Computed values

amorphous indium-gallium oxide (1:5 In:Ga), O atom (neighbours Ga at 1.82 Å (which has 4 O), Ga at 1.88 Å (4 O), Ga at 2.04 Å (4 O); 2.3 Å from the defect) at an O vacancy (charge 0; the missing O was bonded to 3 Ga; nearest metals Ga at 1.5 Å, Ga at 1.6 Å, Ga at 2.2 Å, Ga at 3.5 Å and Ga at 3.9 Å) by r2SCAN with a full core hole (remark: such values missed their lab check; a learned potential made the glass) -> chemical shift of the O K absorption edge onset vs. the same atom with the defect absent -0.32 eV, centre-of-gravity shift of the O K-edge absorption spectrum with respect to the same atom in the defect-free cell -0.35 eV
a single Al adatom on bare anatase TiO2(101) by transition-state theory on PBEsol with r2SCAN+rVV10's prefactor (remark: the same calculation in r2SCAN+rVV10 missed its lab check on barriers; the adatom is metastable, as it's lower once it enters or rearranges the surface; it lies within the top layers, so is no ordinary adatom) -> jump rate per path along the easiest diffusion direction at 25 °C 1.8e-16 s⁻¹, jump rate per path along the easiest diffusion direction at 100 °C 1.6e-10 s⁻¹, jump rate per path along the easiest diffusion direction at 250 °C 0.0010 s⁻¹, jump rate per path along the easiest diffusion direction at 400 °C 6.3 s⁻¹
amorphous InGaZnO4 surface with 6.9 OH groups per nm², band of the bend of OH bonded to Ga (the lower in wavenumber of 2 such; one mode per cell) at the reacting site before the step O-HfCl3* + H2O → O-HfCl2(OH)* + HCl (earlier: HfCl4 binds at O-H and loses Cl as HCl), cell area 1.2 nm² by rev-vdW-DF2 (remark: such values missed their lab check in r2SCAN+rVV10; one small patch, and a learned potential made the glass; other bonds also changed, which the equation doesn't show) -> harmonic frequency 842 cm^-1
amorphous indium-gallium oxide (1:1 In:Ga), O atom (neighbours Ga at 1.97 Å (which has 6 O), In at 2.14 Å (6 O), In at 2.23 Å (6 O), In at 2.47 Å (5 O); 3.54 Å from the defect) at an O vacancy holding one H (charge -1; as H on metal; the missing O was bonded to 3 In and 1 Ga; nearest metals Ga at 1.7 Å, In at 2.0 Å, In at 2.4 Å, In at 2.7 Å and In at 2.9 Å) by LAK ΔSCF on r2SCAN geometries (remark: not checked against measurements; a learned potential made the glass; the structure isn't a minimum in HSE06; it may ionize in a larger cell; metals trap two of the electrons, and in HSE06 such forms are almost never as stable as charge +1; without the cell's charged background, about 0.2 eV higher per unit of positive charge) -> XPS chemical shift ΔEb of the O 1s level relative to its mean in the defect-free film -1.00 eV
short-circuited Ru(0001)/wurtzite AlN(0001)/Ru(0001) capacitor, 8 cation planes thick, hcp Ru strained to fit the film, abrupt single-domain model, with 2/3 N added for each outermost cation at its top interface, at the top electrode by r2SCAN+rVV10 (remark: this method missed its lab check; includes any change in the interface's bonding) -> Φn(P away from electrode) − Φn(P toward electrode) -1.18 eV, effective screening length of the electrodes -0.038 Å
attack by H2PO4⁻(aq) on the SiON model cluster Si(OSiH3)(NH2)2-NHSiH3 with rupture of the Si–N bond, associative pathway, 3 additional explicit waters, etchant concentration 1 mol/L by r2SCAN-D4/SMD//B3LYP-D4 (remark: this method missed its lab check; the change with temperature is unreliable; ωB97M-V's Si-N barriers are far below those from measured etch rates) -> log10(k_Eyring/s⁻¹) per bond at 80 °C with 1 mol/L etchant 7.6, log10(k_Eyring/s⁻¹) per bond at 160 °C with 1 mol/L etchant 6.7
hydroxylated monoclinic HfO2(-111), with 2.3 terminal OH and 2.3 bridging OH per nm², band of the bend of OH bonded to two Hf (the 2nd highest in wavenumber of 3 such; one mode per cell) at the reacting site after the step O-H* + HfCl4 → O-HfCl3* + HCl, 1.3 nm² cell by DFT (PBEsol) (remark: not checked against measurements; the product may have lower forms; rough, from few k-points) -> integrated IR absorption intensity per cell, summed over both in-plane polarisations 130 km/mol
cubic indium sesquioxide, vacancy–Mg complex (Va_In–Mg_In), In sites: CN = 6 to O, d_avg = 2.18 Å, and CN = 6 to O, d_avg = 2.19 Å, M = 0 μB (q = -2), 1 μB (q = -3), metastable at q = -2 by DD-r2SCAN (remark: one charge is never the lowest (negative U); a lower electronic state was found; the pair isn't bound at some charges; one vibration describes it poorly; the host also self-traps holes; from an extrapolated curve; such barriers missed their lab check, and real ones can be far lower) -> ΔEb for h⁺ capture (Marcus), initial charge state -3 0.08 eV
SiH3 adsorbate on Rh(211) predosed with 1.7 hfac per square nanometre, 1.78 nm² cell, hfac: hexafluoroacetylacetonate by rev-vdW-DF2 (remark: this method missed its lab check on clean surfaces; an adsorbed state may be short-lived; the layer has a lower arrangement that the search missed; the search may have missed a lower arrangement of the layer) -> formation energy relative to SiH4(g) and H2(g) -2.45 eV
zinc-blende GaP in F-43m, In on Ga's site, charge 0 by DFT (r2SCAN) -> mean Bader charge per atom for 4 P atoms lying 2.5 Å from the defect center -0.83 e, mean Bader charge per atom for 12 Ga atoms lying 3.9 Å from the defect center 0.80 e
fcc metallic silver, diffusion of Ag-site Ga via Ag vacancies, path: the lowest for long-range travel by DFT (PBEsol) (remark: this method missed its lab check) -> ΔVm (> 0 if the migration barrier rises under compression) 2.3 Å3, dE_m/dε for in-plane biaxial strain, (111) plane (ε > 0 in tension, min. over orientations) -25 meV/%, biaxial strain sensitivity of the activation energy for migration, (111) plane, tension positive, signed maximum over orientations 0 meV/%, min. dE_m/dε over orientations (uniaxial stress ∥ [100], tensile ε > 0) -48 meV/%, largest (most positive) strain coefficient of the migration energy among orientations, under uniaxial tension along [100] 20 meV/%
amorphous In-Ga-Zn oxide (In:Ga:Zn = 2:1:3), O atom (neighbours Zn at 1.94 Å (which has 4 O), In at 2.14 Å (5 O), In at 2.18 Å (6 O), In at 2.32 Å (4 O); 3.45 Å from the defect) at an O vacancy holding one H (charge -1; as H on metal; the missing O was bonded to 2 In and 2 Zn; nearest metals Zn at 1.5 Å, In at 1.7 Å, Zn at 2.1 Å, In at 2.5 Å and In at 3.5 Å) by r2SCAN ΔSCF (remark: not checked against measurements; a learned potential made the glass; it may ionize in a larger cell; metals trap two of the electrons, and in HSE06 such forms are almost never as stable as charge +1; without the cell's charged background, about 0.2 eV higher per unit of positive charge) -> XPS chemical shift ΔEb of the O 1s level relative to its mean in the defect-free film 0.00 eV